Q: What does rev-vdW-DF2 give for the reaction Ti(CH3CH(CH3)O)2(NH2)* → Ti(CH3CH(CH3)O)2* + NH2* on N/Ti-terminated TiN(100)?
A: The Ti-N distance in the transition state (breaking bond) is 2.99 Å, the magnitude of the transition state's imaginary frequency (rigid slab) is 213 cm-1, the net Bader charge on the adsorbate in the transition state is -0.54 e and the zero-point correction to the forward barrier is -0.02 eV.